Calculated properties

Q: What does LAK give for PbSiAs₂ (space group P3m1, #156) (remark: doubtful: it includes the strain energy of another functional's geometry)?
A: The formation energy is 0.3 eV per atom.

Task: estimate the PBE result for Pb₅S₂Se₂Te (space group Amm2, #38).
Answer: formation energy -0.5 eV per atom

Task: estimate the rev-vdW-DF2 result for TaMoSe₃Te (space group P3m1, #156).
Answer: formation energy -0.6 eV per atom

Q: What does r2SCAN give for orthorhombic perovskite BaPbO₃ (Imma input geometry) (remark: doubtful: it includes the strain energy of another functional's geometry)?
A: The formation energy is -2.0 eV per atom.